Simulation summary

Calculations on tetragonal BeFr$_{3}$H$_{5}$ (space group I4/mcm) with r2SCAN yield a calculated band-gap energy of 2.88 eV. Calculations on trigonal MgO$_{9}$Sb$_{2}$Sr$_{3}$ (space group P$\bar{3}$m1) with r2SCAN yield a B/G of 1.51, a longitudinal wave velocity of 6.82 km s⁻¹, a shear-wave speed c$_{s}$ of 4.04 km s⁻¹, a Debye sound velocity v$_{D}$ of 4.48 km s⁻¹, a Debye temperature of 571 K and a minimum lattice thermal conductivity of 1.5 W/mK. With r²SCAN+U+rVV10, we obtain for monoclinic Br$_{4}$K$_{2}$Mn (space group P2$_{1}$/m) a magnetization M of 0.00 μ_B/atom. Calculations on orthorhombic iron orthotantalate (space group Pbcn) with r²SCAN+U yield an electric field gradient V$_{zz}$ at Fe of -3.17 ×10²¹ V/m², a quadrupole asymmetry parameter for iron of 0.98, an electric field gradient V$_{zz}$ at Ta of 21.2 ×10²¹ V/m², a quadrupole asymmetry parameter for tantalum of 0.74, a size of the Ta NMR quadrupolar coupling C$_{Q}$ of 1626 MHz and a highest zero-field quadrupole resonance frequency of the Ta nuclei of 328 MHz. Calculations on RbLi2(OH)3 (space group P21/m) with r2SCAN yield an energy above the convex hull of 0.0 meV/atom, an E$_{coh}$ per atom of 3.75 eV atom⁻¹ and a crystal density of 2.75 g/cc. Calculations on orthorhombic Fe$_{2}$Pt (space group Pnma) with r2SCAN yield a Fermi-level density of states g(E$_{F}$) in the presence of SOC of 0.55 per eV per atom and a cohesive energy per atom with spin-orbit coupling (SOC) of 4.99 eV atom⁻¹. Calculations on orthorhombic HIPt (space group Ama2) with r²SCAN+rVV10 yield an energy spacing of the two uppermost valence bands of 0.27 eV. With r2SCAN, we obtain for rhombohedral F$_{8}$HgK$_{6}$ (space group R$\bar{3}$) a m$_{e}$* in the ab plane of 1.1 mₑ and a c-axis electron effective mass of 1.2 mₑ. Calculations on monoclinic Ag$_{5}$F$_{8}$In (space group C2/m) with r2SCAN yield a hole effective mass along the b axis of 4.2 mₑ and a m$_{h}$* (4° from c) of 22 mₑ. With HSE06, we obtain for monoclinic FNa$_{2}$O$_{2}$Ti (space group C2/m) a calculated band-gap energy of 2.38 eV. Calculations on Rb3MoF8 (space group Cmc21) with r²SCAN+U shifted to the HSE06 gap yield a calculated offset of the absorption onset above the band gap of 0.78 eV, a threshold energy for direct absorption of 10 per micrometer of 5.57 eV, an optical absorption coefficient for vertical transitions at a wavelength of 589 nm of 0.00 per μm and a photovoltaic efficiency limit of a 0.5 μm film from direct optical transitions of 1.7 %. With r2SCAN, we obtain for the 189Os Mössbauer spectrum of Na2NiOsO6 (space group P21/c) an Os Mössbauer isomer shift with respect to the ¹⁸⁹Ir source of -2.50 mm/s. Calculations on triclinic C$_{8}$H$_{8}$N$_{2}$O$_{4}$S$_{2}$ (space group P$\bar{1}$) with r²SCAN+rVV10 yield an energy spacing of the two uppermost valence bands of 0.10 eV. Calculations on orthorhombic Ga$_{3}$Mg$_{13}$ (space group Amm2) with r2SCAN yield a ⟨V$_{Bader}$⟩(Mg) of 15.5 Å3 and a ⟨V$_{Bader}$⟩(Ga) of 46.6 Å3. Calculations on orthorhombic BaGaPt$_{3}$Si (space group Cmcm) with r2SCAN yield a L* value of 70, a CIELAB red-green coordinate a* of 6, a CIELAB b* of 2 and a colour coordinate C* (CIELAB) of 6. Calculations on monoclinic AlSe$_{3}$Y (space group Cm) with r²SCAN+rVV10 yield a hole effective mass at 4 degrees from the direction perpendicular to the bc plane of 0.33 mₑ, a m$_{h}$* (4° from c) of 3.2 mₑ and a hole effective mass along the b axis of 4.2 mₑ. Calculations on monoclinic Be$_{2}$F$_{8}$GaK (space group C2/m) with r²SCAN shifted to the HSE06 gap yield a threshold energy for direct absorption of 1 per micrometer of 8.77 eV, a calculated offset of the absorption onset above the band gap of 0.15 eV, a threshold energy for direct absorption of 10 per micrometer of 9.99 eV, an optical absorption coefficient for vertical transitions at a wavelength of 589 nm of 0.00 per μm and a photovoltaic efficiency limit of a 0.5 μm film from direct optical transitions of 0.0 %. Calculations on orthorhombic TKP (space group Pnma) with r2SCAN yield an elastic stiffness constant C$_{11}$ of 66.8 GPa, an elastic stiffness constant C$_{12}$ of 28.9 GPa, an elastic stiffness constant C$_{13}$ of 36.2 GPa, an elastic stiffness constant C$_{22}$ of 65.4 GPa, an elastic stiffness constant C$_{23}$ of 28.6 GPa and an elastic stiffness constant C$_{33}$ of 65.0 GPa. With r2SCAN, we obtain for orthorhombic Fe$_{2}$N$_{4}$Sr$_{3}$ (space group Pnna) a closest Fe–N contact distance of 1.91 Å and a closest Sr–N contact distance of 2.48 Å. Calculations on trigonal BaCo$_{3}$La$_{2}$O$_{9}$ (space group P$\bar{3}$) with r²SCAN+U yield a volume magnetization μ$_{0M}$ of 0.33 T and an electron spin polarisation at ε$_{F}$ of 77 %. With r2SCAN, we obtain for trigonal Hf$_{2}$O$_{9}$ScSr$_{3}$ (space group P$\bar{3}$m1) a closest Hf–O contact distance of 2.04 Å, a closest Sc–O contact distance of 2.07 Å and a closest Sr–O contact distance of 2.87 Å. With r²SCAN+rVV10, we obtain for MgTe (space group P63/mmc) an energy spacing of the two uppermost valence bands of 0.00 eV. Calculations on monoclinic AgY$_{6}$Zn$_{3}$ (space group P2$_{1}$/m) with r2SCAN yield a closest Y–Zn contact distance of 2.81 Å and a closest Y–Ag contact distance of 2.92 Å. Calculations on tetragonal As$_{2}$CaCu$_{6}$ (space group P4/mmm) with r2SCAN yield a free-carrier plasma energy without interband screening of 5.29 eV, a lowest unscreened intraband plasma energy over electric-field directions of 5.24 eV, a lowest plasmon excitation energy of 14.86 eV, a plasmonic quality factor −ε$_{1}$/ε$_{2}$ at 633 nm of 0.35, a percentage of solar radiation absorbed by an opaque slab of 41 % and a visible light transmission (VLT) through a 10 nm film of 38 %. With r2SCAN, we obtain for the 119Sn Mössbauer spectrum of Ti5Ru6Sn (space group Immm) an isomer shift at Sn nuclei (CaSnO$_{3}$ or SnO$_{2}$ standard) of 1.24 mm/s, a ΔE$_{Q}$(Sn) of 0.20 mm/s, an electric field gradient V$_{zz}$ at Sn of -2.26 ×10²¹ V/m² and a quadrupole asymmetry parameter for tin of 0.67. With r2SCAN, we obtain for hexagonal AgLaPb (space group P6$_{3}$mc) a ⟨V$_{Bader}$⟩(La) of 24.4 Å3, a ⟨V$_{Bader}$⟩(Ag) of 25.2 Å3 and a ⟨V$_{Bader}$⟩(Pb) of 33.2 Å3. Calculations on orthorhombic As$_{3}$GeKNa$_{4}$ (space group Pnma) with r²SCAN+rVV10 yield a ΔE$_{f}$ of -0.54 eV atom⁻¹. With r²SCAN+rVV10, we obtain for C9H15GdO12 (space group Cc) a volume magnetization μ$_{0M}$ of 0.27 T. Calculations on monoclinic Bi$_{2}$Cs$_{2}$PuS$_{6}$ (space group C2/m) with r²SCAN+rVV10 yield a maximum sphere-projected spin moment of 4.04 μ_B. Calculations on tetragonal barium tritelluride (space group P$\bar{4}$2$_{1}$m) with r²SCAN+rVV10 shifted to the HSE06 gap yield a refractive index perpendicular to the c axis at 589 nm of 4.31 and a refractive index along the c axis at 589 nm of 5.00. With r²SCAN+rVV10, we obtain for monoclinic GeLa$_{6}$P$_{2}$S$_{3}$ (space group C2/m) a volume of 27.1 Å3/atom. Calculations on TaV2O6 (space group P1) with r²SCAN+U yield a maximum sphere-projected spin moment of 1.46 μ_B.